DFT results

Q: What does r2SCAN meta-GGA give for defect complex of N_O and H near the interface of amorphous SiO₂ on amorphous InGaZnO₄ (1.3 Å into the a-InGaZnO₄ from interface 1) (remark: one site in one model; the glass itself may hold the carrier; the passivant doesn't stay bonded at the defect; includes a wider rearrangement of the stack; an unsure charge correction; the same calculation in HSE06 missed its lab check)?
A: The thermodynamic transition level ε(+6/0) relative to the valence band maximum of amorphous InGaZnO₄ is 1.03 eV.

Task: estimate the harmonic transition-state theory on optB88-vdW//rev-vdW-DF2 result for the surface step Hf(NH)I* + H* → Hf(NH)* + HI* on the Hf/N-terminated (100) face of HfN (remark: the same calculation in rev-vdW-DF2 missed its lab check on barriers; freeing the products takes more than this barrier; probably too high; only an estimate, as no saddle converged; a reactant or product has no intact minimum).
Answer: log10 of the forward rate constant in s⁻¹ at 200 °C, per site at unit coverages -20.9, log10 of the forward rate constant in s⁻¹ at 300 °C, per site at unit coverages -14.7 and log10 of the forward rate constant in s⁻¹ at 400 °C, per site at unit coverages -10.3